Compound	Space group	Method	Remark	Mixing energy relative to PbSn2Te3 and PbSn2Se3 in the Immm structure [meV/atom]
Pb2Sn4Te3Se3	C2/m	HSE	doubtful: it includes the strain energy of another functional's geometry	13.22
PbSn2Te2Se	C2	MS-PBEl	doubtful: it includes the strain energy of another functional's geometry	11.05